First-principles data

Sr2MgPb3 [No. 8] by r²SCAN => average distance from the Pb site to its 10 nearest neighbors 3.491 Å
PbSnCuSe3 [P21/m] by r²SCAN => average distance from the Pb site to its 10 nearest neighbors 3.342 Å